With PBE0-D3(BJ)//ωB97X-D3(BJ), we obtain for the gas-phase dissociative electron attachment e⁻ + CoCp(OH2) → Co(OH2) + Cp⁻ (remark: not checked against measurements) a thermochemical threshold at 0 K of 1.44 eV. Calculations on an isolated pair of neutral C and S atoms (lowest electronic state found, positive if the S end is positive) with scalar-relativistic r2SCAN yield a dipole moment μ at an interatomic distance of 0.07 Å of 3.47 D, a dipole moment μ at an interatomic distance of 0.1 Å of 3.84 D, a dipole moment μ at an interatomic distance of 0.125 Å of 3.81 D, a dipole moment μ at an interatomic distance of 0.2 Å of -3.42 D, a dipole moment μ at an interatomic distance of 0.25 Å of -3.37 D and a dipole moment μ at an interatomic distance of 0.3 Å of -3.34 D. Calculations on interstitial F in amorphous In-Ga oxide (In:Ga = 1:1) (at a site where it rests at charge -1 as a fluoride ion, with F bonded to Ga at 1.96 Å, Ga at 1.96 Å, Fermi level at the conduction band minimum, against ½F2) with HISS (remark: a learned potential made the glass; not checked against measurements; one site in one model) yield an E_form, charge state -1 of -3.20 eV. Calculations on the reaction cyclo[C(CHCH)CCHCHCH]* + O* → cyclo[C(CCH)CCHCHCH]* + OH* on Rh(211) with rev-vdW-DF2 yield a carbon-hydrogen distance in the activated complex (bond being broken) of 1.52 Å, a TS H···O distance (bond formation) of 1.41 Å, a TS imaginary mode frequency with a frozen slab (absolute value) of 1768 cm-1, a Q_ads^TS (Bader, net) of -1.25 e and a zero-point energy contribution to the forward activation barrier of -0.18 eV. With DFT-r2SCAN, we obtain for aluminum interstitial in amorphous Ru₅₀Zr₅₀ (largest interstitial voids as initial sites, relaxed, arithmetic mean over sites) (remark: this method missed its lab check; a learned potential made the glass; single hops understate the barrier to diffusion) a migration barrier of the lowest-energy single hop, relative to its starting site of 1.08 eV. Calculations on a Cr substitutional on Si (CrSi) in β-Si₃N₄ (charge state 0, 2 unpaired spins, isotropic average) with r2SCAN + T-matrix and Boltzmann transport (remark: this method missed its lab check; leaves out scattering by the defect's spin or reorientation; this method makes the pure crystal's conductivity far too high) yield a κ_lat(300 K) at a defect concentration of 1×10¹⁷ cm⁻³ of 205 W/m-K, a phononic thermal conductivity at 300 K with 1 × 10¹⁸ defects per cubic centimeter of 201 W/m-K, a phonon thermal conductivity at 300 K and a defect density of 1 × 10¹⁹ cm⁻³ of 178 W/m-K, a κph (T = 300 K, N_def = 1 × 10²⁰ cm⁻³) of 106 W/m-K and a κL at 300 K with 1 × 10²¹ defects/cm³ of 44.2 W/m-K. With r2SCAN+rVV10, we obtain for the band of the bend of OH bonded to two Hf (the higher in wavenumber of 2 such; 2 modes per cell) at the reacting site before the step OH* + EtSH → SEt* + H2O on hydroxylated monoclinic HfO₂(1̄11) slab carrying 2.3 bridging and 2.3 terminal OH groups per square nanometer (A_cell = 1.3 nm²) (remark: not checked against measurements) a surface-normal component of the infrared intensity per cell of 2.0 km/mol. Calculations on gaseous Zr(OtBu)3 (name: tris(tert-butoxo)zirconium) with ωB97X-D3(BJ) yield a ZPE correction of 10.283 eV. With DFT-r2SCAN, we obtain for Fe on Ga's site at the As core of the 30° Shockley partial in GaAs (F-43m) (Burgers vector 1/6⟨112⟩, line along ⟨110⟩, glide plane (111), core structure: glide set, with its core atoms paired along the line, one defect per 16.0 Å of line) (remark: this method missed its lab check in Si; includes the potential of a charged line, which depends on the cell) an Eb to the dislocation (Eb > 0 attractive), EF − E_VBM = 0.1 eV of 0.25 eV and an Eb to the dislocation (Eb > 0 attractive), EF − E_VBM = 0.65 eV of 0.55 eV. Calculations on CdMe2 adsorbed on hydroxylated α-Al2O3(0001), with 15.3 bridging OH per nm² (coverage 0.73 per nm², intact) with r2SCAN+rVV10 yield a shortest bond from adsorbate Cd to surface O of 2.60 Å and a largest Δr(Cd–C) upon adsorption of 0.054 Å. With ωB97M-V//ωB97X-D3(BJ), we obtain for dissociative ionization of gas-phase BClBr by electron impact to give BBr⁺ + Cl + 2e⁻ (remark: not checked against measurements) a thermochemical threshold at 0 K of 13.18 eV. Calculations on Hf₀.₂₅Zr₀.₇₅O₂ (Pca2₁) doped with Ge at 3.12% of the cation sublattice (fully relaxed, single Zr₂₄Hf₇GeO₆₄ SQS) with r2SCAN+rVV10 yield a volumetric mass density of 6.990 g/cc and an effective frequency of the polar phonons of 304 cm-1. Calculations on gaseous IrCp(CNMe) (name: (cyclopentadienyl)(methyl isocyanide)iridium) with r2SCAN-D4//ωB97X-D3(BJ) (remark: not checked against measurements; a ground state's spin is unsure) yield a vertical ionization potential of 6.29 eV, an AIE of 6.16 eV, an electron affinity (vertical) of 0.58 eV and an EA_ad of 1.46 eV. Calculations on the dissociation of adsorbed NH₂N into adsorbed NHN and H on the N/Ti-terminated TiN(100) surface with rev-vdW-DF2 yield a nitrogen-hydrogen distance in the activated complex (bond being broken) of 1.34 Å, a TS imaginary mode frequency with a frozen slab (absolute value) of 1444 cm-1, a Q_ads^TS (Bader, net) of -0.65 e and a zero-point energy contribution to the forward activation barrier of -0.16 eV. With rev-vdW-DF2, we obtain for the Al(CH₂CHCH₂)(CH₃)* fragmentation step giving Al(CH₂CHCH₂)* + CH₃* on a RhAl(110) slab with an Al/Rh mixed termination (remark: this method puts whole depositions too far uphill) a reaction energy for separately adsorbed reactants and products of 0.45 eV. Calculations on the first transition state in the aqueous cleavage of the Si-H bond of Si(GeH3)F2-H (a cluster model of SiGe) by water (3 further explicit waters, in pure water, associative path; at this point: Si-O forms and 2 H transfers) with B3LYP-D4/C-PCM yield a Si-H bond distance (bond to the leaving group) of 1.486 Å, a magnitude of the imaginary wavenumber of 544 cm-1, a Si-O distance (forming bond) of 1.817 Å and an angle between the forming bond and the leaving-group bond of 92 deg. Calculations on an Au substitutional on Si (AuSi) in α-quartz SiO₂ (P3₂21, no. 154) (charge +1, spin 1, about C1 symmetry, nucleus: O with 1 Si at 1.65 Å and 1 Au at 1.87 Å, 1.87 Å from the atom with the most spin, the lower in isotropic coupling's size of 2 such) with DFT-HSE06 yield an oxygen-17 hyperfine interaction tensor eigenvalue closest to zero of 14.2 MHz, a ¹⁷O A-tensor eigenvalue of intermediate magnitude of 17.3 MHz, a largest-magnitude principal value of the ¹⁷O hyperfine tensor of -65.7 MHz and an A_iso^core(¹⁷O) of 23.5 MHz. Calculations on the reaction O-H* + Ru(tmm)(CO)3 → O-Ru(CO)3(tmm·H)* (Ru(tmm)(CO)3 = tricarbonyl(trimethylenemethane)ruthenium) at a full inhibitor layer of butylphosphonic acid (bound by BuPO3H2 + OH* → PC4H10O3* + H2O; 4.5 per nm²), less one molecule per cell, on hydroxylated monoclinic ZrO2(-111), with 4.5 bridging OH per nm² (1.33 nm² cell) with ωB97M-V//r2SCAN+rVV10 (remark: not checked against measurements; a higher saddle may lie on the way; from a constrained structure, not a true saddle; the reference layer relaxed to a lower form; the true top may be higher) yield an ETS − E(separated reactants) of 2.72 eV, an Ea from the adsorbed state of 3.38 eV and a change in transition-state energy on inhibition, inhibited minus uninhibited, most favourable site on each surface of 2.27 eV. With CCSD(T)//ωB97X-D3(BJ), we obtain for gaseous Rh(N2) (name: (dinitrogen)rhodium) (remark: not checked against measurements) a vertical ionization potential of 7.42 eV, an AIE of 7.31 eV, an electron affinity (vertical) of 0.71 eV and a vertical detachment energy of the anion of 1.19 eV. Calculations on cyclo[C(CHC)CCCHCHCH]* + O* → cyclo[C(CC)CCCHCHCH]* + OH* on Mo(321) with optB88-vdW//rev-vdW-DF2 (remark: the same calculation in rev-vdW-DF2 missed its lab check) yield a reaction barrier referenced to the separately adsorbed reactants of 1.83 eV. Calculations on the transition state for diffusion of O into the Ru/Si-terminated CsCl-type RuSi(110) surface (1.4 O atoms/nm², between its most stable site on the surface and that up to 2.15 Å deep) with rev-vdW-DF2 yield a lower of the two O vibrational frequencies perpendicular to the path (host atoms fixed) of 464 cm-1 and a frozen-host vibration frequency of the oxygen atom for the harder of its two modes transverse to the path of 554 cm-1. Calculations on the Mg–Pb pair (neutral atoms, isolated) (lowest-energy electronic state found) with scalar-relativistic r2SCAN yield a highest occupied one-electron energy level at an internuclear separation of 1.2 Å of -4.67 eV, a highest occupied one-electron energy level at an internuclear separation of 1.3 Å of -4.78 eV, a highest occupied one-electron energy level at an internuclear separation of 1.4 Å of -4.79 eV, a highest occupied one-electron energy level at an internuclear separation of 1.5 Å of -4.80 eV, a highest occupied one-electron energy level at an internuclear separation of 1.6 Å of -4.83 eV and a highest occupied one-electron energy level at an internuclear separation of 1.8 Å of -4.93 eV. With B2GP-PLYP-D3(BJ)//ωB97X-D3(BJ), we obtain for gaseous AuI (name: gold monoiodide) (remark: not checked against measurements) an EA_ad of 2.06 eV. Calculations on an O atom (neighbours Zn at 1.92 Å (which has 5 O), Ga at 2.06 Å (6 O), Zn at 2.08 Å (4 O), In at 2.12 Å (6 O)) in amorphous InGaZnO_x (In/Ga/Zn molar ratio 1/1/2) (quenched structure 2, no defects, broadening of 1 eV, energy axis shifted so the ZnO peak matches experiment) with r2SCAN with a full core hole (remark: not checked against measurements; a learned potential made the glass) yield an O K-edge σ_abs at peak 1 of 3 of 1.11 Mb, a σ_peak (O K-edge, 2nd of 3 peaks) of 0.93 Mb and an O K-edge XAS peak height (absolute cross section, 3rd of 3 peaks) of 0.45 Mb.